Simulation summary

1. ZnGeN2 [#160], neutral O in an interstitial position (O_i), biaxial ε_∥ = -0.8%, (0001) plane in the ordered lattice's basis, cell size 28 atoms, μ_i at pure-element values: r2SCAN+rVV10 (remark: doubtful: it includes the strain energy of another functional's geometry) E_form 1.08 eV
2. Ga3AlAsSb3 [#160], neutral Ga vacancy (V_Ga) (site 2 of 3), biaxial ε_∥ = -1.5%, (0001) plane in the ordered lattice's basis, cell size 32 atoms, μ_i at pure-element values: GGA-PBEsol (remark: doubtful) E_form 1.35 eV
3. TlBiS2 [#166], neutral Tl vacancy (V_Tl), 28-atom host supercell, chemical potentials taken from the elemental phases: WC (remark: doubtful: it includes the strain energy of another functional's geometry) E_form 1.51 eV
4. InGa2Al5N8 [P-42m], neutral Ga-on-Al antisite (site 2 of 2), 32-atom cell, from the pure elements: DFT-LDA (remark: doubtful: it includes the strain energy of another functional's geometry) E_form 1.82 eV
5. 2H-AgAlO2, neutral H in an interstitial position (H_i), 32-atom host supercell, chemical potentials taken from the elemental phases: PET-OMat-S (machine-learned potential) E_form 1.37 eV
6. PdPTe [#8], neutral Te vacancy (V_Te), 24-atom host supercell, chemical potentials taken from the elemental phases: SevenNet-0 (machine-learned potential) E_form 0.50 eV
7. W3MoSSe7 [#156], neutral Se vacancy (V_Se) (site 5 of 7), 36-atom host supercell, chemical potentials taken from the elemental phases: DFT-LDA (remark: doubtful: it includes the strain energy of another functional's geometry) E_form 3.16 eV
8. LaYNb2O8 [#5], neutral Nb interstitial (Nb_i), 24-atom host supercell, chemical potentials taken from the elemental phases: GGA-PBE E_form 2.83 eV
9. Pb2SSe [#166], neutral Li in an interstitial position (Li_i), 28-atom host supercell, chemical potentials taken from the elemental phases: GGA-PBEsol E_form -0.34 eV
10. ScAl3N4 [Pm-3m], neutral N vacancy (next to 6 Al), 32-atom cell, from the pure elements: PBE+D2 (remark: doubtful: it includes the strain energy of another functional's geometry) E_form 5.73 eV
11. full-Heusler MnCo2Ge, neutral Ge vacancy (V_Ge), 32-atom host supercell, chemical potentials taken from the elemental phases: PET-OMat-S (machine-learned potential) E_form 3.08 eV
12. W4SSe7 [#156], neutral W interstitial (W_i), 36-atom host supercell, chemical potentials taken from the elemental phases: optB88-vdW (remark: doubtful: it includes the strain energy of another functional's geometry) E_form 4.81 eV